DFT results

Mo2VC2 [R-3m] (on the lattice of Ta2VC2) was studied in r²SCAN, where its ρλ along the c-axis equals 10.11 10⁻¹⁶ Ω m².

Within r²SCAN, AlPt3Zr2 [#166] is found to have a ρλ along the c-axis of 12.37 10⁻¹⁶ Ω m².